Task: estimate the DFT-PBEsol result for tantalum(IV) carbide (P63/mmc).
Answer: incompressibility 345 GPa
Experiment gives TaC (Fm-3m) a bulk modulus of 330 GPa.